With rev-vdW-DF2, we obtain for Al(CH$_3$)$_2$Cl* → Al(CH$_3$)Cl* + CH$_3$* over NiAl(110) terminated by Al and Ni, iPr-amd precoverage 1.2 nm⁻² (1.64 nm² cell, iPr-amd: N,N'-diisopropylacetamidinate) (remark: the barrier may be too high, as the path starts above the reactants' lowest state; the saddle has no imaginary mode on a rigid slab) a r(Al···C) of the scissile bond in the transition structure of 3.02 angstrom, a net Bader charge on the adsorbate in the activated complex of 0.01 e and a ZPE correction to E$_a$,fwd of -0.03 eV.